Computed values

Calculations on tetragonal Mn2CrGa3 (P4/mmm, No. 123) with PET-OMat-S (machine-learned potential) (remark: not the ground state) yield a bulk modulus of 93 GPa. Calculations on rhombohedral Pb5Zn2Se2Te5 (R3m, No. 160) with DFT (PBEsol) yield a volume of 28.8 Å³/atom. With PBEsol+SOC, we obtain for cubic Pr3Sn (Pm-3m, No. 221) a density of states within about 0.2 eV of the Fermi level of 5.716 states/eV per atom, a largest spin moment on one atom of 2.134 μB and a largest orbital moment on one atom, in size of 1.486 μB. With hybrid DFT (HSE06), we obtain for orthorhombic Ag3NbSeTe3 (Ima2, No. 46) (Cm configuration, 42% heteroatomic pairs) a calculated band gap of 1.78 eV.